Computed values

compound & symmetry & method & vibrational Helmholtz energy A_vib at 50 K [meV/atom] & vibrational Helmholtz energy A_vib at 100 K [meV/atom] & vibrational Helmholtz energy A_vib at 200 K [meV/atom] & vibrational Helmholtz energy A_vib at 298 K [meV/atom] & vibrational Helmholtz energy A_vib at 600 K [meV/atom] & vibrational Helmholtz energy A_vib at 1000 K [meV/atom] \\
\hline
TiNb3O6 & No. 148 & r²SCAN+U & 68 & 68 & 61 & 47 & -31 & -190 \\